DFT results

tetragonal Zr₂Rh₂Ag (space group P4/mbm), (100) surface, 7.5 Å slab by WC (remark: doubtful: it includes the strain energy of another functional's geometry) -> surface energy 2.1 J/m2
tetragonal Cs₄RuO₄ (space group I4/m), (001) surface, 11.8 Å slab by r2SCAN+D3(BJ)-ATM (remark: not the ground state) -> surface energy 0.3 J/m2
Pd2CuSn4 (space group R-3m), (10-11) surface, 7.4 Å film by r²SCAN -> surface energy 0.7 J/m2
D03 Fe₃Ge, (110) surface, 8.0 Å slab by r²SCAN -> surface energy 1.7 J/m2
ZnNbF6 (space group R-3), (11-20) surface, 10.5 Å film by PET-MAD-S 1.6 (machine-learned potential) -> surface energy 0.7 J/m2
cubic MgNi₂Al (space group Fm3̄m), (110) surface, 10.3 Å slab by PET-OMat-S (machine-learned potential) -> surface energy 1.4 J/m2
monoclinic Ag₂TeS₃ (space group Cc), (010) surface, 5.7 Å slab by r²SCAN -> surface energy 0.2 J/m2
Ti2GeO6 (space group C2/c), (110) surface, 7.7 Å film by MACE-MPA-0 (machine-learned potential) -> surface energy 0.3 J/m2
MnIr5 (space group Cmmm), (010) surface, 11.4 Å film by r²SCAN (remark: doubtful: it includes the strain energy of another functional's geometry) -> surface energy 3.0 J/m2
orthorhombic Cu₃SbTe₄ (space group Pmn2₁), (110) surface, 11.1 Å slab by r2SCAN+D3(BJ)-ATM -> surface energy 0.4 J/m2
hexagonal La₃Pd₂CuAl₃ (space group P6̄2m), (101̄0) surface, 12.5 Å slab by BLYP (remark: doubtful: it includes the strain energy of another functional's geometry) -> surface energy 0.9 J/m2
cubic CoAsTe (space group P2₁3), (001) surface, 14.8 Å slab by MACE-MPA-0 (machine-learned potential) -> surface energy 0.7 J/m2
monoclinic Hf₅In₂ (space group C2/m), (100) surface, 6.3 Å slab by MACE-MPA-0 (machine-learned potential) -> surface energy 1.5 J/m2
rhombohedral Ba₂IrNiZn₆ (space group R3̄m), (112̄0) surface, 9.9 Å slab by HSE06 (remark: doubtful: it includes the strain energy of another functional's geometry) -> surface energy 0.9 J/m2
rhombohedral SrPdNiZn (space group R3m), (112̄0) surface, 4.3 Å slab by N12 (remark: doubtful: it includes the strain energy of another functional's geometry) -> surface energy 1.0 J/m2
tetragonal Ag₄Cu₃ (space group I4mm), (100) surface, 7.1 Å slab by PET-OMat-S (machine-learned potential) -> surface energy 1.1 J/m2
monoclinic AlB₂P₂As (space group C2), (100) surface, 10.3 Å slab by HSE06 -> surface energy 1.3 J/m2
tetragonal PdAu₂In (space group I4̄m2), (100) surface, 8.2 Å slab by GGA-PBEsol -> surface energy 1.2 J/m2
FeB-type ZrGe, (001) surface, 10.7 Å slab by r2SCAN+SOC (remark: doubtful: it includes the strain energy of another functional's geometry) -> surface energy 1.4 J/m2
orthorhombic ScGe₂ (space group Cmcm), (100) surface, 7.7 Å slab by optB86b-vdW (remark: doubtful: it includes the strain energy of another functional's geometry) -> surface energy 1.6 J/m2
tetragonal ScZrS (space group P4/nmm), (100) surface, 5.4 Å slab by MACE-MPA-0 (machine-learned potential) -> surface energy 1.2 J/m2
tetragonal Ru₂GeSn (space group P4/mmm), (110) surface, 8.7 Å slab by MACE-MPA-0 (machine-learned potential) -> surface energy 1.0 J/m2
IrF3 (space group R-3c), (10-10) surface, 4.3 Å film by SevenNet-l3i5 (machine-learned potential) -> surface energy 0.6 J/m2
MgHf2Zr (space group P4mm), (110) surface, 6.6 Å film by r²SCAN -> surface energy 1.7 J/m2